## quartz (SiO2) [P3221, #154], aluminum-tin pair (Al_{Si}–Sn_{Si}), charge 0, C1 symmetry, local vibrational mode: the only one, mostly of atoms other than the defect's Al, in a phonon gap
RPBE at r²SCAN's lattice results
remark: its lab check passed, but had no case like this
harmonic frequency: 978 cm^-1